DFT results

Within RPBE, Ni2B [I4/mcm] (face: (1 1 2)) (remark: on (112)) is found to have a potential of zero charge in RPBE of -0.02 V and a double layer's capacitance in RPBE of 18.3 μF/cm². CrTe5Ti [P2_1/m] was studied in r²SCAN+rVV10, where its net magnetic moment equals 0.00 μB per atom. Within r2SCAN, Ge3Ni2Zr [I4/mmm] is found to have a net magnetic moment of 0.00 μB per atom. NiPPd [P-62m] was studied in r2SCAN, where its calculated band gap equals 0.00 eV. Within HSE06, SnGeO4 [I41md] is found to have a formation energy of -1.64 eV per atom. The (0001) surface of Zr5CuSb3 [P63/mcm] was studied in r²SCAN+rVV10, where its work function equals 3.34 eV. AsSbTe3 [C2/m] was studied in r²SCAN+rVV10, where its density equals 6.12 g/cm³, its energy above competing phases equals 19 meV/atom and its cohesive energy equals 2.73 eV/atom. The (01-2) surface of Bi3SiS6 [P-1] was studied in r²SCAN+rVV10, where its semilocal ionisation energy equals 5.39 eV and its semilocal electron affinity equals 4.26 eV. Ga5Ti2 [P4/mbm] was studied in r2SCAN, where its density equals 6.41 g/cm³, its energy above competing phases equals 22 meV/atom, its cohesive energy equals 3.78 eV/atom and its states at Fermi level equals 0.43 per eV per atom. Within r2SCAN, Sb9V6Zr2 [P4/nmm] is found to have a bulk modulus of 80 GPa. Ag20Au15Ga [Pmm2] was studied in r2SCAN, where its bulk modulus equals 122 GPa. Fe5Pt4 [I4/mmm] was studied in r2SCAN, where its formation energy equals -0.25 eV per atom. BaO4W-II was studied in HSE06, where its calculated least direct gap equals 5.18 eV. Within r2SCAN, Ca5Ir [Pnma] is found to have a shear modulus of 16 GPa and a Young's modulus of 39 GPa. Within r2SCAN, Al3Sb3Zr10 [P-62m] is found to have a net magnetic moment of 0.00 μB per atom. Within r²SCAN+rVV10, Pb4SnTe5(112) [I4/mmm] is found to have a surface energy of 0.35 J/m².